Simulation summary

| formula | case | theory | remark | calculated energy gap (counting any defect levels) [eV] |
|---|---|---|---|---|
| Li-Nb co-doped wurtzite GaN with 16.7% Li and 16.7% Nb on the cation sites | cell and ions relaxed to zero stress, single Ga32Li8Nb8N48 SQS cell | HSE06 on r2SCAN+rVV10 geometries | this method missed its lab check | 1.0 |